DFT results

## hexagonal ScCu3Ga2 in P6_3/mmc, hexagonal, neutral hydrogen in an interstitial position, 36 atoms per supercell, pure elements as reference
OFR2 results
remark: doubtful: it includes the strain energy of another functional's geometry
E_form: -0.29 eV

## monoclinic K4AgAuP2 in C2/m, monoclinic, neutral potassium vacancy, 32 atoms per supercell, pure elements as reference
DFT-r2SCAN results
E_form: 1.50 eV

## tetragonal YCu6Ge2 in P4/mmm, tetragonal, neutral hydrogen in an interstitial position, 36 atoms per supercell, pure elements as reference
DFT-HSE06 results
remark: doubtful: it includes the strain energy of another functional's geometry
E_form: 0.14 eV

## Sr2Pt4NiSi3 in P-4m2, neutral Si vacancy (4-fold site), 30-atom cell, from the pure elements
PET-OMat-S (machine-learned potential) results
E_form: 1.49 eV

## monoclinic Zr3Ta2Ti3Si8 in Pm, monoclinic, neutral tantalum vacancy (site 2 of 2), 32 atoms per supercell, pure elements as reference
PET-OMat-S (machine-learned potential) results
E_form: 2.49 eV

## La6AlBi in P4/mmm, neutral La vacancy (next to 4 Bi and 8 La), 32-atom cell, from the pure elements
DFT-HSE06 results
remark: doubtful: it includes the strain energy of another functional's geometry
E_form: 0.97 eV

## Ca3Sc2HfAs6 in C2/m, neutral Hf-on-As antisite (site 2 of 2), 36-atom cell, from the pure elements
DFT-HSE06 results
remark: doubtful: it includes the strain energy of another functional's geometry
E_form: 1.86 eV

## orthorhombic Sc3In5 in Cmmm, orthorhombic, neutral indium vacancy (site 2 of 3), supercell size: 32 atoms, chemical potential limit: In-rich
PET-MAD-S 1.6 (machine-learned potential) results
E_form: 1.67 eV

## NbNiSn in F-43m, neutral Nb interstitial, 24-atom cell, from the pure elements
DFT-PBEsol results
E_form: 1.79 eV

## In7GaSe8, neutral selenium vacancy (site 1 of 4) in a sheet, 32 atoms per supercell, pure elements as reference
DFT-r2SCAN results
E_form: 2.91 eV

## Ga3Al3N5P in Cm, neutral N vacancy (site 4 of 5), 36-atom cell, from the pure elements
DFT-r2SCAN results
E_form: 4.91 eV

## orthorhombic Fe5Co6Si in Immm, orthorhombic, neutral iron vacancy (site 2 of 3), 24 atoms per supercell, pure elements as reference
DFT-HSE06 results
remark: doubtful: it includes the strain energy of another functional's geometry
E_form: 3.76 eV

## monoclinic Mg3Sn5O8 in Pm, monoclinic, neutral tin antisite on the magnesium site (site 2 of 3), 32 atoms per supercell, pure elements as reference
rVV10 results
E_form: 4.10 eV

## orthorhombic K2PdF3Cl in Amm2, orthorhombic, neutral chlorine antisite on the palladium site, 28 atoms per supercell, pure elements as reference
r2SCAN+rVV10 results
remark: doubtful: it includes the strain energy of another functional's geometry
E_form: 2.96 eV

## hexagonal Sc3PtGa2Al3 in P-62m, hexagonal, neutral scandium antisite on the gallium site, 27 atoms per supercell, pure elements as reference
DFT-PBEsol results
E_form: 3.62 eV

## monoclinic SrTiF5 in C2/c, monoclinic, neutral titanium vacancy, 28 atoms per supercell, pure elements as reference
mBEEF results
remark: doubtful: it includes the strain energy of another functional's geometry
E_form: 4.64 eV

## orthorhombic V15Co in Cmmm, orthorhombic, neutral vanadium vacancy (site 4 of 7), supercell size: 32 atoms, chemical potential limit: Co-rich
r2SCAN+rVV10 results
E_form: 2.99 eV

## trigonal LuRhSn in P31m, trigonal, neutral rhodium antisite on the tin site, 27 atoms per supercell, pure elements as reference
r2SCAN+SOC results
remark: doubtful: it includes the strain energy of another functional's geometry
E_form: 1.28 eV

## monoclinic PbSn3S4 in Pm, monoclinic, neutral sulfur vacancy (site 2 of 4), 32 atoms per supercell, pure elements as reference
PET-OMAD-S (machine-learned potential) results
remark: doubtful: it includes the strain energy of another functional's geometry
E_form: 2.01 eV

## rhombohedral Mg2Rh3Ge2 in R-3m, rhombohedral, neutral germanium antisite on the rhodium site (14-fold site), 28 atoms per supercell, pure elements as reference
MACE-MPA-0 (machine-learned potential) results
E_form: 1.80 eV

## monoclinic La6GeBi2Te3 in C2/m, monoclinic, neutral interstitial bismuth, 36 atoms per supercell, pure elements as reference
rev-vdW-DF2 results
remark: doubtful: it includes the strain energy of another functional's geometry
E_form: 2.10 eV

## tetragonal SrCu3O4 in P4/mmm, tetragonal, neutral argon in an interstitial position, 32 atoms per supercell, pure elements as reference
PET-OMat-S (machine-learned potential) results
E_form: 2.50 eV

## tetragonal CaRhNiSi2 in I-4m2, tetragonal, neutral oxygen in an interstitial position, 25 atoms per supercell, pure elements as reference
DFT-HSE06 results
remark: doubtful: it includes the strain energy of another functional's geometry
E_form: -1.71 eV

## orthorhombic Sr2MgGa3Sn4 in C222, orthorhombic, neutral gallium vacancy (5-fold site), 30 atoms per supercell, pure elements as reference
PET-OMAD-S (machine-learned potential) results
remark: doubtful
E_form: 0.03 eV

## monoclinic MgCd2SeTe2 in C2, monoclinic, neutral lithium in an interstitial position, 24 atoms per supercell, pure elements as reference
DFT-HSE06 results
remark: doubtful: it includes the strain energy of another functional's geometry
E_form: 0.17 eV

## monoclinic In2Al5As6Sb in Cm, monoclinic, neutral aluminum antisite on the arsenic site (site 1 of 6), 42 atoms per supercell, pure elements as reference
MACE-MPA-0 (machine-learned potential) results
E_form: 2.39 eV

## rhombohedral W3Mo3RuIr in R3, rhombohedral, neutral iridium vacancy, 32 atoms per supercell, pure elements as reference
DFT-r2SCAN results
E_form: 3.85 eV

## cubic Ti3NbN in Pm-3m, cubic, neutral nitrogen vacancy, 35 atoms per supercell, pure elements as reference
DFT-PBEsol results
E_form: 4.45 eV

## hexagonal MgCu2 in P6_3/mmc, hexagonal, neutral magnesium vacancy, supercell size: 36 atoms, chemical potential limit: Cu-rich
r2SCAN-L results
remark: doubtful: it includes the strain energy of another functional's geometry
E_form: 1.25 eV

## orthorhombic AgCuIn2Bi2 in F222, orthorhombic, neutral bismuth antisite on the silver site, 36 atoms per supercell, pure elements as reference
DFT-HSE06 results
remark: doubtful: it includes the strain energy of another functional's geometry
E_form: 0.96 eV

## tetragonal Y2Pt4InGa3 in P-4m2, tetragonal, neutral gallium vacancy (5-fold site), 30 atoms per supercell, pure elements as reference
DFT-HSE06 results
remark: doubtful: it includes the strain energy of another functional's geometry
E_form: 2.20 eV

## rhombohedral Ga4Al4PAs7 in R3, rhombohedral, neutral arsenic vacancy (site 1 of 3), 32 atoms per supercell, pure elements as reference
DFT (LDA) results
remark: doubtful: it includes the strain energy of another functional's geometry
E_form: 2.51 eV